Simulation summary

Sr2Sn in Pnma; HSE06+D3; calculated minimum direct energy gap: 0.27 eV; calculated energy gap including spin-orbit interaction: 0.25 eV; density: 4.59 g cm⁻³; E_hull (compound itself excluded from the hull): -71 meV per atom [lab value: density 4.29 g/cm³ (NiSiTi type, X-ray diffraction)]
Mg2GaSbN4 in Pmn2_1; DD-r²SCANH with spin-orbit coupling; calculated VBM–CBM gap: 3.24 eV